Computed values

According to transition-state theory with Eckart tunneling on r2SCAN-D4//ωB97X-D3(BJ), the gas-phase oxidative addition NbCp(CO)3 + CH3OH → NbH(CH3O)Cp(CO)3 (remark: the same calculation in ωB97M-V missed its lab check on rates; may be far slower at low pressure) has a log10 of the bimolecular rate constant in cm³/(molecule·s) at 100 °C (high-pressure limit) of -16.8, a log10 of the bimolecular rate constant in cm³/(molecule·s) at 200 °C (high-pressure limit) of -16.4, a log10 of the bimolecular rate constant in cm³/(molecule·s) at 300 °C (high-pressure limit) of -16.1 and a log10 of the bimolecular rate constant in cm³/(molecule·s) at 400 °C (high-pressure limit) of -15.8.
According to transition-state theory with Eckart tunneling on ωB97M-V//ωB97X-D3(BJ), the vapor-phase conversion of Rh(CH2CHCH2)3 and TiCl4 into Rh(CH2CHCH2)2Cl and Ti(CH2CHCH2)Cl3 by exchange of ligands (remark: not checked against measurements; part of the path wasn't followed, so the barrier may be higher; a lower saddle may exist) has a log10 of the bimolecular rate constant in cm³/(molecule·s) at 100 °C (high-pressure limit) of -23.8, a log10 of the bimolecular rate constant in cm³/(molecule·s) at 200 °C (high-pressure limit) of -22.1, a log10 of the bimolecular rate constant in cm³/(molecule·s) at 300 °C (high-pressure limit) of -21.0 and a log10 of the bimolecular rate constant in cm³/(molecule·s) at 400 °C (high-pressure limit) of -20.2.